DFT results

## reaction Ti(N(CH3)2)4* → Ti(N(CH3)2)3* + N(CH3)2* on Si-terminated C54-TiSi2(111) precovered with 8.8 Cl per nm², slab cell with a surface area of 1.82 nm²
RPBE//rev-vdW-DF2 results
remark: the surface itself rearranges; an adsorbed state may be short-lived; only a state on top of the layer, and a chemisorbed one may have been missed; the layer rearranges into a higher form than its reference, and a lower one may exist; may include a further rebuilding of the surface; only an estimate, as no saddle converged; the reactant is unbound in this method, so this means little
activation barrier from the adsorbed reactant: 2.20 eV